Computed values

When Co5Ni [No. 189] is calculated with r2SCAN+rVV10, the shear elastic modulus is 93 GPa and the modulus of elasticity is 247 GPa. We ran r2SCAN+rVV10 on Hf4O [No. 64] and found that its shear elastic modulus is 86 GPa and its modulus of elasticity is 217 GPa.